First-principles data

Q: What does r2SCAN+rVV10 give for TiSi(001) [Pnma] on top of SnSe(100) [Pnma] (remark: this method failed a lab check: work of separation)?
A: The W_sep is 0.884 J/m².

Q: What does r2SCAN+rVV10 give for Co2Si(001) [Pnma] on top of Pd(111) [Fm-3m]?
A: The W_sep is 4.23 J/m², the shortest interfacial contact distance is 2.36 Å and the CPD is -0.529 eV.